DFT results

Calculations on IrGe₄ (P3₁21) with r2SCAN yield a Ge p partial density of states at the Fermi level of 0.153 per eV per atom of any kind.